DFT results

crystal  space group  theory  result
BaBiBrCa  R-3m  r²SCAN+rVV10  hole effective mass in the ab plane 3.8 m0; effective mass of holes in the c direction 26 m0
BaC$_2$O$_6$Sr  C2/c  DFT-r2SCAN  K/μ 2.43; longitudinal sound velocity 4.90 km/s; transverse elastic wave velocity v$_t$ 2.52 km/s; mean acoustic wave velocity 2.83 km/s; T$_D$ 345 K; minimum phonon thermal conductivity 0.93 W/mK
Bi$_2$Mo$_2$O$_{13}$Te$_2$  P-1  DFT-r2SCAN  n-type DOS effective mass 8.2 m0; effective density of states in the conduction band at 300 K 5.9e+20 per cm³; energy separation between the two lowest conduction bands 0.00 eV; hole effective mass m$_h$* 5.3 m0; density of states effective mass of holes 6.4 m0; 300 K effective density of valence-band states N$_V$ 4.1e+20 per cm³
Ag$_2$TeO$_4$ (silver(I) tellurate)  Fddd  DFT-r2SCAN  density of states at the Fermi level 0.044 per eV per atom
Ca2Pt7AlSi3  I-4m2  DFT-r2SCAN  calculated E$_{gap}$ 0.0 eV
B$_4$Ca$_2$PtRh$_4$  Fmmm  DFT-r2SCAN  ΔE$_f$ -0.7 eV per atom
Pd6As2Se  C2/m  DFT-r2SCAN  interband contribution to ε$_2$ at 3 eV 11; interband contribution to ε$_2$ at 5 eV 6.5
CaAg9Sn2  R-3m  DFT-r2SCAN  real part of the relative permittivity at 633 nm -19; imaginary part of the dielectric function at 633 nm 13
GaGeI3  Cmcm  r²SCAN+rVV10  mean Bader charge on gallium atoms 0.59 e; mean Bader charge on germanium atoms 0.75 e; mean Bader charge on iodine atoms -0.45 e
Na$_2$Nb$_2$SSe$_3$  P3m1  r²SCAN shifted to the HSE06 gap  n(E ⊥ c) at 589 nm 4.40; c-axis refractive index at 589 nm 3.11
Ac$_2$O$_6$Rb$_3$Tl  C2/m  DFT-r2SCAN  m$_h$ at 2° to [100] 2.4 m0; effective mass of holes in the b direction 2.4 m0; hole effective mass at 2° from the normal to the ab plane 5.6 m0
CeNpO$_6$Tl$_2$  Fm-3m  r²SCAN+U  n(O 2p) per atom summed over filled states 4.6; occupied O 2p band center relative to the valence band maximum -2.27 eV
S$_6$Sc$_3$Y$_2$  C2/m  DFT-r2SCAN  density of states at the Fermi level 0.42 per eV per atom
Ta2NiSe5  Cmcm  r²SCAN+rVV10  perceptual lightness L* 68; color coordinate a* 0.00; CIELAB b* 4; CIELAB chroma 4
AlSc$_2$Y  Immm  DFT-r2SCAN  4d-projected local density of states at the Fermi level per eV per yttrium atom 1.22; 3d-projected local density of states at the Fermi level per eV per scandium atom 1.08; 3p-projected local density of states at the Fermi level per eV per aluminum atom 0.30
CrPaS$_6$Sr$_2$  P2$_1$/c  DFT-r2SCAN  m$_h$ at 5° to [100] 2.0 m0; hole effective mass at 5° from the normal to the ab plane 2.9 m0; effective mass of holes in the b direction 3.0 m0
Ga$_2$InLa$_8$  Immm  DFT-r2SCAN  average QTAIM atomic volume of La 30.0 Å³; average QTAIM atomic volume of In 39.6 Å³; average QTAIM atomic volume of Ga 32.5 Å³
AgF$_9$Rb$_3$Zn$_2$  P-3m1  DFT-r2SCAN  ΔE$_f$ -2.5 eV per atom
CeLi$_3$Se$_6$Y$_2$  C2/m  DFT-r2SCAN  ΔE$_f$ -1.9 eV per atom
rhombohedral RbTl2LaCl6  #146  r²SCAN+rVV10 shifted to the HSE06 gap  photon energy hν at the 1 per micron onset of direct absorption 5.45 eV; calculated absorption onset relative to the band gap 0.20 eV; photon energy hν at the 10 per micron onset of direct absorption 5.65 eV; direct contribution to the absorption coefficient at 589 nm 0.00 per μm; ideal solar cell efficiency for a 0.5 μm thick absorber with direct absorption only 0.0 %
Br$_5$CGd$_2$Y$_2$  C2/m  r²SCAN+rVV10  volume 26 A^3/atom
trigonal Sm2O2Se  #164  DFT-r2SCAN  hole effective mass in the ab plane 0.60 m0; effective mass of holes in the c direction 3.5 m0
Gd$_6$O$_{12}$Pu  R-3  DFT-r2SCAN  n-type DOS effective mass 24 m0; effective density of states in the conduction band at 300 K 2.9e+21 per cm³; energy separation to the next conduction band of the same spin 0.01 eV; density of states effective mass of holes 20 m0; 300 K effective density of valence-band states N$_V$ 2.2e+21 per cm³; valence-band separation E$_{v1}$ − E$_{v2}$ within the VBM spin channel 0.45 eV
GeInSe  R-3m  r²SCAN+rVV10  V$_{zz}$(In) -12.0 ×10²¹ V/m²; EFG asymmetry (In) 0.00; modulus of the indium nuclear quadrupole coupling e²Qq/h 225 MHz; max. NQR freq. (In) 37.5 MHz; V$_{zz}$(Ge) -1.01 ×10²¹ V/m²; EFG asymmetry (Ge) 0.00
Ga$_2$S$_5$Sr$_2$  Pbca  DFT-r2SCAN  ΔE$_f$ -1.6 eV per atom
Ag$_5$Bi$_2$F$_{12}$  C2/m  DFT-r2SCAN  n(F 2p) per atom summed over filled states 5.6; occupied F 2p band center relative to the valence band maximum -3.32 eV
CuNi$_5$Pt$_2$  I4/mmm  DFT-r2SCAN  mean Bader charge on nickel atoms 0.15 e; mean Bader charge on platinum atoms -0.40 e; mean Bader charge on copper atoms 0.03 e
GaPtZn$_2$  P6$_3$/mmc  DFT-r2SCAN  G 47.5 GPa; elastic modulus 128 GPa; Poisson's coefficient ν 0.34; D$_{calc}$ 10.5 g cm⁻³; incompressibility K 133 GPa; universal elastic anisotropy (A$_U$) 0.37
SbSn$_2$Sr  P4/mmm  r²SCAN+rVV10  V$_{zz}$(Sb) 26.9 ×10²¹ V/m²; EFG asymmetry (Sb) 0.00; modulus of the antimony nuclear quadrupole coupling e²Qq/h 353 MHz; max. NQR freq. (Sb) 106 MHz
O$_4$TiV  Cm  DFT-HSE06  calculated E$_{gap}$ 2.5 eV
Al$_2$CrO$_5$  Cmcm  r²SCAN+U  average QTAIM atomic volume of Al 3.2 Å³; average QTAIM atomic volume of Cr 7.1 Å³; average QTAIM atomic volume of O 13.1 Å³
CaNiNpO$_6$  C2/c  r²SCAN+U  n-type DOS effective mass 23 m0; effective density of states in the conduction band at 300 K 2.8e+21 per cm³; energy separation to the next conduction band of the same spin 0.00 eV; hole effective mass m$_h$* 9.7 m0; density of states effective mass of holes 11 m0; 300 K effective density of valence-band states N$_V$ 9.2e+20 per cm³